DFT results

Crystal, Space group, Functional, Thin-film extinction coefficient (k) at λ = 365 nm, Refractive index n of the film at 365 nm
Ni4Ru2Rh, I4/mmm, "r2SCAN, with independent particles", 4.08, 1.50
Li2InGa2Si2As, P3m1, "r2SCAN+rVV10 with the gap of HSE06, with independent particles", 2.56, 4.07